Calculated properties

r2SCAN with semicore states gives an O atom (bonded to 4 In at 2.11 to 2.39 Å) in amorphous InGaZnO4 quenched at 270 K/ps (defect-free, quenched sample 3) (remark: such values missed their lab check; a learned potential made the glass; the sign means little, as η is near 1) an electric quadrupole coupling constant C_Q of the O-17 nucleus of 2.47 MHz.